Computed values

Task: estimate the PBEsol result for the (001) surface of V in Im-3m (10.4 Å film).
Answer: electronic DOS in a window of about ±0.2 eV centered on the Fermi energy 1.421 states/eV per atom

Task: estimate the LDA result for a (001)-oriented slab of CaO2 (about 14 Å thick, with Ba for the outermost Ca).
Answer: ionization potential (IP) 1.47 eV

Task: estimate the PBEsol+DMFT result for La4Ni3Pt3Mn2Si8 in #5.
Answer: highest long-lived on-site d-electron moment in the paramagnetic (PM) phase 2.869 μ_B and largest instantaneous d-shell magnetic moment 3.204 μ_B

Q: What does PBEsol give for HfNb2B4 in #71?
A: The electronic DOS in a window of about ±0.4 eV centered on the Fermi energy is 0.175 states/eV per atom.

In the lab, undoped ZnTiO3 (R-3) shows a band gap of 3.1 eV.
Task: estimate the MS0 result for Zn-site Ir in LiNbO3-type ZnTiO3 in #161 (1 in 8).
Answer: computed largest energy gap near the Fermi level 1.861 eV and computed occupied-unoccupied gap 0.000 eV

Task: estimate the LDA result for YZr2Zn in P4mm.
Answer: electronic DOS in a window of about ±0.4 eV centered on the Fermi energy 1.114 states/eV per atom

Q: What does HSE06 give for a neutral interstitial O atom in ZnAt2 in #122 (30-atom cell)?
A: The computed largest energy gap near the Fermi level is 2.324 eV and the computed occupied-unoccupied gap is 2.324 eV.

Q: What does PBEsol give for Au3Bi5Sb(10-10) surface in #157 (5.9 Å film)?
A: The specific surface energy is 0.52 J/m².

Q: What does rVV10 give for neutral S on the Se site (site 2 of 3) in ordered TaMoS2.5Se1.5 in #156 (48-atom cell) (remark: doubtful: the cells may differ in a second way, such as a distortion that only some of them made, so their differences needn't come from the stated change)?
A: The electronic DOS in a window of about ±0.4 eV centered on the Fermi energy is 0.382 states/eV per atom.

Q: What does PBEsol give for Mn3Co(100) surface in #139 (3.5 Å film)?
A: The electronic DOS in a window of about ±0.2 eV centered on the Fermi energy is 0.915 states/eV per atom, the spin polarization ratio near the Fermi energy is -4.41 % and the max. atomic spin moment ms is 3.711 μ_B.

Q: What does r2SCAN+rVV10 give for a two-dimensional crystal of Hf2SnSe6?
A: The E_vac − E_CBM is 5.65 eV.

Task: estimate the LDA result for the neutral Se vacancy (site 3 of 4) in RbTi5Se8 in #12 (28-atom cell).
Answer: electronic DOS in a window of about ±0.4 eV centered on the Fermi energy 0.777 states/eV per atom

Q: What does PBEsol give for Zr3Ir2RhIn3 in #189?
A: The ΔHf is -0.67 eV per atom.

Q: What does r2SCAN+rVV10+SOC give for HfPd2Cu in #123?
A: The electronic DOS in a window of about ±0.2 eV centered on the Fermi energy is 0.293 states/eV per atom and the mean carrier speed at the Fermi energy is 6.607 10⁵ m/s.

Task: estimate the SevenNet-l3i5 (machine-learned potential) result for FePd8 in #139.
Answer: second-order elastic constant C44 93.63 GPa, Poisson's ratio from the Hill-averaged bulk and shear moduli 0.330, aggregate compressional wave velocity VP 4.587 km/s, polycrystalline transverse sound velocity 2.311 km/s and Debye temperature (elastic) 313.5 K

Q: What does PBEsol give for Pd2Ni3GeSi3 in Amm2?
A: The electronic DOS in a window of about ±0.4 eV centered on the Fermi energy is 0.359 states/eV per atom.

Q: What does rVV10 give for neutral In on the Pd site (next to 6 In and 3 U) in UPdIn in #157 (27-atom cell)?
A: The electronic DOS in a window of about ±0.4 eV centered on the Fermi energy is 1.685 states/eV per atom, the spin polarization ratio near the Fermi energy is 68.74 %, the total magnetic moment per cell is 22.5 μ_B and the max. atomic spin moment ms is 2.209 μ_B.

Q: What does HISS give for a (001) film of Sc2TaNbGe2 (about 15 Å thick, with Zr for the outermost Sc)?
A: The computed bandgap is 0.00 eV.

Task: estimate the PBEsol result for Ti3Pd3GeSi2 in #44.
Answer: ΔHf -0.69 eV per atom

Task: estimate the r2SCAN result for the neutral Se vacancy in ordered Mg0.5Cd0.5S0.75Se0.25 in #65 (32-atom cell, from the pure elements).
Answer: ΔEf 3.04 eV

Q: What does PBEsol give for Li4SrBi2(11-20) surface in #166 (11.9 Å film)?
A: The ionization potential (IP) is 3.95 eV.

Q: What does r2SCAN+SOC give for a neutral Y vacancy in Mg3Y3PtCuZn in P3 (27-atom cell)?
A: The electronic DOS in a window of about ±0.4 eV centered on the Fermi energy is 0.722 states/eV per atom.

Q: What does r2SCAN give for Ge substituting for In (6-fold site) in MgIn2O4 in Imma (1 in 8)?
A: The substitutional energy is 0.91 eV.

Q: What does SOGGA11 give for a neutral H interstitial in PtNi4 in I4/m (30-atom cell, Ni-rich) (remark: doubtful: it includes the strain energy of another functional's geometry)?
A: The ΔEf is 0.54 eV.

Q: What does PET-OMat-S (machine-learned potential) give for TaCrP in #189?
A: The B0 is 243 GPa.

Task: estimate the vdW-DF3-opt1 result for WRhPt(100) surface in #44 (6.8 Å film).
Answer: electron work function 4.85 eV

Q: What does optB88-vdW give for N-site C in c-BN (1 in 27) (remark: doubtful)?
A: The total magnetic moment per cell is 0.476 μ_B and the max. atomic spin moment ms is 0.099 μ_B.

Task: estimate the HSE06+D3(BJ) result for S-site As (next to 1 Mo and 2 Nb) in Nb2MoVS8 in #25 (6.25% As).
Answer: max. atomic spin moment ms 1.475 μ_B

Task: estimate the HSE06 result for a neutral La self-interstitial in Mg3La4Ag in #123 (32-atom cell).
Answer: electronic DOS in a window of about ±0.4 eV centered on the Fermi energy 0.737 states/eV per atom

Task: estimate the r2SCAN result for Hf-site Ir in Co2HfSi2 in #139 (1 in 5).
Answer: electronic DOS in a window of about ±0.4 eV centered on the Fermi energy 0.501 states/eV per atom

Task: estimate the r2SCAN+SOC result for Au4Si(110) surface in #121 (15.9 Å film).
Answer: electronic DOS in a window of about ±0.2 eV centered on the Fermi energy 0.143 states/eV per atom

Task: estimate the r2SCAN+D3(BJ)-ATM result for In2SnS(110) surface in #122 (8.8 Å film).
Answer: specific surface energy 0.49 J/m²